crystal, space group, method, Fermi-level density of states [per eV per atom]
Au₃Pd₁₂Mo, "P4/mmm, tetragonal", r2SCAN meta-GGA, 0.89
In₃TiZr₁₂, "P4/mmm, tetragonal", r2SCAN meta-GGA, 0.92
Ga₉Ru₂Ca₃, "Immm, orthorhombic", r2SCAN meta-GGA, 0.52
InPd₇P₂, "I4/mmm, tetragonal", r2SCAN meta-GGA, 0.40
ScAu2Zn2Ga, P-3m1, r2SCAN meta-GGA, 0.34
La₄GeTeSe₂, "P2/m, monoclinic", r²SCAN+rVV10, 0.40
BiPd₂Ba₅, "I4/mcm, tetragonal", r2SCAN meta-GGA, 0.85
Ga₂Cu, "Fm-3m, cubic", r2SCAN meta-GGA, 0.29
SnRh₂SrAs, "P4/nmm, tetragonal", r2SCAN meta-GGA, 0.67
Pd₄ZrHf₂As₄, "Pm, monoclinic", r2SCAN meta-GGA, 0.091
SnInSc₄N, "Cmcm, orthorhombic", r2SCAN meta-GGA, 0.10
In₃CuPd₂La₃, "P-62m, hexagonal", r2SCAN meta-GGA, 0.62
SnPdMg₄, "C2/c, monoclinic", r2SCAN meta-GGA, 0.33
Au₃Pd₃Ti₂, "R32, rhombohedral", r2SCAN meta-GGA, 0.41
Ru₃Fe, "Pmmn, orthorhombic", r2SCAN meta-GGA, 0.80
La2AgAuSn2, P3m1, r2SCAN meta-GGA, 0.080
GaRhSr, "P4/nmm, tetragonal", r2SCAN meta-GGA, 0.21
Pt₈RhFe₂, "C2/m, monoclinic", r2SCAN meta-GGA, 0.87
Co₂Mn, "I4/mmm, tetragonal", r2SCAN meta-GGA, 0.34
Au₄PdCa₅, "P4/mmm, tetragonal", r2SCAN meta-GGA, 0.55
Au₄YSb, "F-43m, cubic", r2SCAN meta-GGA, 0.14
CuCoHfSc, "F-43m, cubic", r2SCAN meta-GGA, 0.52
IrRhZrMg, "F-43m, cubic", r2SCAN meta-GGA, 0.17
YScAg2, P4/mmm, r2SCAN meta-GGA, 0.61